Simulation summary

Si vacancy with added H near the interface of SiO₂ on the polar faces of 4H-SiC, 4H-SiC(0001) Si-face/SiO₂, interface no. 1, 0.7 Å on the semiconductor side | HSE06 (remark: one site in one model; a broken-symmetry spin state) | net magnetic moment (spin only) in charge state +1: 0.00 Bohr magnetons | closest-neighbor bond length of the H atom, to C, charge state +1: 1.095 Å | net atomic charge on the H atom from IAO population analysis, charge state +1: 0.21 e | largest atomic Hirshfeld spin population, on C, charge state +1: 0.49 Bohr magnetons